AlAs5GaIn3 (Cm), -1% strain applied along the [010] axis by PBEsol -> energy relative to the unstrained cell 0.691 meV/atom, uniaxial stress, positive in tension -0.860 GPa
C (carbon) (Fmmm), shear strain of +4.5% between the [010] and [001] directions by rVV10 -> energy relative to the unstrained cell -0.128 meV/atom, shear stress -0.098 GPa